transition-state theory on rev-vdW-DF2//r²SCAN+rVV10 (no better than guessing on published processes) gives the initial uptake of tricarbonyl(trimethylenemethane)ruthenium after the inhibitor iodoethane (100 Pa; a layer with a one-molecule gap in each cell wherever it stays) on clean Ru(0001) vs. SiOCH modelled as methylated a-SiO2 with 2.8 Si-CH3/nm² and 1.4 OH/nm² (under 10 Pa of precursor) (remark: this method missed its lab check on sticking probabilities; first steps on ideal surfaces, not a film's selectivity; one patch of a glass that a learned potential made; the limits are for a further step that takes 1 s or no time; the slab may have a lower form; this approach missed its lab check on selectivity; uptake on Ru(0001) may be too high; uptake on SiOCH may be too low) a lower limit of log10 of the uptake rate on Ru(0001) over that on SiOCH (250 °C) of 9.9, a lower limit of log10 of the uptake rate on Ru(0001) over that on SiOCH (350 °C) of 9.0, a upper limit of log10 of the uptake rate on Ru(0001) over that on SiOCH (250 °C) of 12.3 and a upper limit of log10 of the uptake rate on Ru(0001) over that on SiOCH (350 °C) of 13.1.